| formula | space group | system | theory | result |
|---|---|---|---|---|
| triclinic Ag4F7Li | P1 | - | DFT-r2SCAN | mass per unit volume 5.96 g cm⁻³; signed distance to the hull of all other phases (positive above) 20 meV atom⁻¹; atomisation energy per atom 3.15 eV atom⁻¹ |
| monoclinic Al4BaO7 | C2/c | (110) surface | DFT-r2SCAN | specific surface energy 1.4 J/m2 |
| cubic Ca6O8Zr | Fm-3m | - | r²SCAN+rVV10 | formation energy per atom -3.4 eV atom⁻¹ |
| trigonal PdTe2Th | P3m1 | - | DFT-HSE06 | calculated min. direct gap 1.87 eV; calculated band-gap energy (incl. SOC) 1.14 eV |